ScMn2Ga5 in I4/mmm by DFT-r2SCAN => shear modulus 64.0 GPa, Young's modulus 154 GPa, Poisson ratio 0.21, density 6.73 g/cm³, hydrostatic bulk modulus 87.7 GPa, universal anisotropy index 0.02